Simulation summary

## CrSbO5 (C2/c)
r2SCAN+U results
elastic constant (C46): 6.7 GPa

## C<sub>17</sub>H<sub>15</sub>N<sub>3</sub> (P-1)
r2SCAN + spin-orbit coupling results
valence spin splitting: 0.00 meV
valence spin splitting coefficient α: 0.00 eV Å
conduction spin splitting: 0.00 meV
conduction spin splitting coefficient α: 0.00 eV Å

## Sr<sub>3</sub>Pt<sub>2</sub>Si<sub>4</sub> (C2/m)
r2SCAN results
mean Bader charge (Sr): 1.42 e
mean Bader charge (Pt): -1.95 e
mean Bader charge (Si): -0.09 e

## Rb3YF6 (Fm-3m)
r2SCAN results
computed least direct gap: 6.65 eV

## RbCaCeBr<sub>6</sub> (P-31c)
HSE06 results
sizes of the largest moments within atomic spheres (Ce): 0.99 μB

## La<sub>2</sub>PdGa<sub>8</sub> (P4/mmm)
r2SCAN results
mean Bader basin volume (La): 21.4 Å³
mean Bader basin volume (Pd): 20.0 Å³
mean Bader basin volume (Ga): 20.5 Å³

## Cs4AcO4 (C2/m)
r2SCAN+rVV10 results
energy above hull: 67 meV/atom
cohesive energy: 3.89 eV/atom
density: 5.90 g/cm³
formation energy with spin-orbit coupling: -1.861 eV/atom

## MnPdCuAu (I-4m2)
r2SCAN results
states at Fermi level with spin-orbit coupling: 0.24 per eV per atom